DFT-LDA run on perovskite SrTiO3 with 1 La for Sr and 1 Li for Sr in 4 formula units, lowest arrangement found, stress-free, space group Cm, pseudocubic axes a ≤ b ≤ c, single domain at 0 K and fixed strain (remark: the same calculation in r2SCAN+rVV10 missed its lab check; the cell is polar, so this may be a frozen ferroelectric's response; omits the quantum motion that keeps real SrTiO3 non-polar) finished: average static dielectric constant = 55.8, static relative permittivity along the a axis = 75.4, ε_b(0) = 52.7, ε_c(0) = 39.2
DFT (r2SCAN) run on amorphous InGaZnO₄, O atom (bonded to 2 In, 1 Ga and 1 Zn; 3.49 Å from the defect) at interstitial H (charge -1; as a hydroxyl; nearest metals Ga at 2.5 Å, In at 2.6 Å, Zn at 2.8 Å, Zn at 2.9 Å and In at 3.1 Å) (remark: not checked against measurements; a learned potential made the glass; it may ionize in a larger cell; metals trap two of the electrons, and in HSE06 such forms are almost never as stable as charge +1; without the cell's charged background, about 0.2 eV higher per unit of positive charge; with the core hole its sign may differ) finished: initial-state ΔBE(O 1s) vs. the O mean in the defect-free film = 0.16 eV, O 1s binding energy shift in the initial-state approximation, relative to the same atom without the defect = -0.03 eV
PBEsol ΔSCF on r2SCAN+rVV10 geometries run on fluorinated (-111) face of monoclinic-phase HfO₂ carrying 18.3 fluorine atoms per square nanometer, C atom (bonded to 3 H and N; one of 8 alike) of intact adsorbed Hf(NMe2)4, adsorbed at a surface density of 0.76 × 10¹⁴ per cm² (remark: its lab check passed, but had no case like this; the surface is metastable, as it has a lower form; a bond of the surface opens) finished: binding energy E_b of the carbon 1s level with respect to the vacuum level of the surface without adsorbates (calibrated to one measured line) = 292.18 eV
ωB97M-V//r2SCAN+rVV10 run on amorphous Al2O3 with 7.2 OH per nm², reaction O-H* + BuCCH → O-(BuCCH·H)* (BuCCH = 1-hexyne), 1.11 nm² cell (remark: r2SCAN+rVV10 missed its lab check on barriers; one patch of a glass that a learned potential made; other bonds change too; the slab has a lower form) finished: apparent barrier (transition state vs. separated reactants) = 0.78 eV
r2SCAN+rVV10 run on single Cr atom on suspended single-layer 1T-PtS₂ with one V_S in the top face (remark: this method missed its lab check) finished: transition-state energy for penetration relative to the free atom = -1.21 eV, formation energy of the pass-through transition state, referenced to bulk Cr = 2.54 eV, energy at the top of the pass-through path measured from the adatom state on the pristine monolayer = 0.70 eV
rev-vdW-DF2 run on the reaction Ru(C6H6)(chd)* → Ru(cyclo[CCHCHCHCHCH])(chd)* + H* on Ru(0001) precovered with 1.3 chd per nm², 1.59 nm² cell, chd: 1,3-cyclohexadiene (remark: the search may have missed a lower arrangement of the layer) finished: TS C···H distance (bond cleavage) = 1.49 Å, imaginary frequency of the transition state (magnitude, rigid slab) = 747 cm^-1, transition-state net Bader charge of the adsorbate = -0.29 e, change in forward activation energy on including zero-point energy = -0.12 eV
hybrid DFT (HSE06) run on an As dangling bond (backed by one As, one Ga and one In) with added H near the interface of Al2O3 on As-terminated In0.5Ga0.5As(001), 0.9 Å into the In0.5Ga0.5As from interface 1, the upper As-terminated (001) face of In0.5Ga0.5As against Al2O3 (remark: one site in one model; the defect moves or rebonds away from this site) finished: net spin moment of the cell at charge -2 = 0.00 Bohr magnetons
a collision-limit estimate on ωB97M-V//PBE0-D3(BJ) run on the gas-phase reaction MoBr2 → MoBr + Br (remark: not checked against measurements) finished: log10 of an upper bound on the high-pressure rate constant in s⁻¹ at 200 °C = -18.8, log10 of an upper bound on the high-pressure rate constant in s⁻¹ at 300 °C = -12.8, log10 of an upper bound on the high-pressure rate constant in s⁻¹ at 400 °C = -8.6
DFT (PBEsol) run on (2×1) phase of Cl-covered Si(001), band of the Ge-Cl stretch of Cl bonded to Ge (one mode per cell) at the reacting site before the step SiCl2(g) + Cl* → SiCl3* (at a surface Ge atom next to Si), cell area 2.4 nm² finished: bond length averaged over the stretching bonds = 2.167 Å
RPBE//rev-vdW-DF2 run on CHC adsorbed on Rh(111) with a precoverage of 6.0 CH₃C nm⁻², surface cell area 1.01 nm² (remark: the same calculation in rev-vdW-DF2 missed its lab check on clean surfaces) finished: formation energy relative to CH₄(g) and H₂(g) = 3.80 eV, change in adsorption energy relative to the clean surface (positive = weaker binding) = 0.60 eV
transition-state theory on r2SCAN+rVV10 run on a-SiO₂ slab with 4.1 surface OH per nm², reaction O-H* + HfCpCl3 → O-Hf(C5H5)Cl2* + HCl (HfCpCl3 = trichloro(cyclopentadienyl)hafnium) at a full inhibitor layer of bis(dimethylamino)dimethylsilane (bound by SiMe2(NMe2)2 + H* → SiC4H12N* + C2H7N; 2.1 per nm²), less one molecule per cell,, 10 Pa gas pressure, 1.45 nm² cell (remark: not checked against measurements; one patch of a glass that a learned potential made; the reference layer relaxed to a lower form; the slab has a lower form; with estimated vibrations) finished: Arrhenius activation energy for reaction from the adsorbed state (250 °C) = 0.61 eV, log10 of the pre-exponential factor for the reaction from the adsorbed state in s⁻¹ at 250 °C = 12.6, log k (base 10, k in s⁻¹) for the surface reaction from the adsorbed state at 250 °C = 6.7, log10 of the backward rate constant (s⁻¹) at 250 °C = 9.0, Arrhenius-form activation energy for release of the gaseous product from the surface at 250 °C = 0.22 eV, base-10 logarithm of the Arrhenius A factor for release of the gaseous product from the surface, in s⁻¹, at 250 °C = 14.5
RPBE run on Al adatom on Al/Au-terminated fluorite AuAl2(110), ideal truncation of the bulk crystal (remark: the same calculation in r2SCAN missed its lab check on pure metals' adatoms; this ideal face wouldn't be stable in equilibrium) finished: migration barrier parallel to [-110] = 0.55 eV, migration energy perpendicular to [-110] = 1.05 eV
HSE06 (relaxed in HSE06) run on hydrogen interstitial (H_i) in amorphous In-Ga oxide with In:Ga = 1:1, 180-atom model no. 8 (remark: a learned potential made the glass; not checked against measurements; the RPA puts such levels lower in energy) finished: position of the (+1/-1) defect level below the bottom of the conduction band (energetically most favourable site for each charge, hydride centres only at -1) = -1.06 eV, (+1/-1) charge transition level below the conduction band minimum, between the most stable site of each charge state = -0.94 eV
harmonic transition-state theory on RPBE//rev-vdW-DF2 run on the reaction CH2CHCH* + O* → CHCHCH* + OH* on Mo(110) finished: log10 of the forward rate constant in s⁻¹ at 200 °C, per site at unit coverages = -0.9, log10 of the forward rate constant in s⁻¹ at 300 °C, per site at unit coverages = 1.6, log10 of the forward rate constant in s⁻¹ at 400 °C, per site at unit coverages = 3.3, log10 k_b (s⁻¹ per site, unit coverages) at 300 °C = 7.5
DFT (PBEsol) run on antimony cluster containing 5 atoms, supported on titanium(0001), lowest-energy geometry found, no chemical reaction with the support (remark: the same calculation in r2SCAN+rVV10 missed its lab check; the program warned about an electronic state; the slab's magnetism may be an artefact) finished: energy gain per atom on clustering of isolated adatoms (positive if clustering is favourable) = -0.03 eV, E_detach (one atom to an isolated adatom) = -0.03 eV, per-atom atomisation energy of the adsorbed cluster into gas-phase atoms, leaving the clean slab = 4.81 eV, dissociation energy into adsorbed 3-atom and 2-atom clusters = -0.13 eV
LAK on r2SCAN geometries run on amorphous 1:2:1 indium-gallium-zinc oxide, O atom (neighbours Ga at 1.86 Å (which has 3 O), Zn at 1.96 Å (4 O), In at 2.17 Å (6 O); 3.42 Å from the defect) at an O vacancy holding one H (charge 0; as H on metal; the missing O was bonded to 2 In and 1 Ga; nearest metals Zn at 1.7 Å, Ga at 1.9 Å, In at 2.4 Å, In at 2.5 Å and In at 3.8 Å) (remark: a learned potential made the glass; it may ionize in a larger cell; this form is never the stable one in HSE06) finished: atomic s spin population ρ_s in the PAW sphere = 0.009 electrons, p spin population ρ_p inside the atom's PAW sphere = 0.059 electrons